O vacancy in amorphous In2O3 (in cells of 150 atoms) by DD-PBE0 (remark: a learned potential made the glass; not checked against measurements; only 11 of 24 sites gave a value; leaves out sites that trap nothing; some of its traps are shallow in r2SCAN, and may ionise in a larger cell) => standard deviation over sites of the transition level (+2/0, with both charges kept at one site) 0.31 eV
oxygen vacancy in amorphous In–Ga–Mg–O (In:Ga:Mg = 1:1:1) by r2SCAN (remark: a learned potential made the glass; not checked against measurements; the RPA puts such levels lower in energy; at some sites another trap is over 1 eV lower) => standard deviation over sites of the transition level (+2/0) 0.31 eV, standard deviation over sites of the transition level (+2/0, after any downhill hop at each charge) 0.26 eV, standard deviation over sites of the transition level (+2/0, with both charges kept at one site) 0.38 eV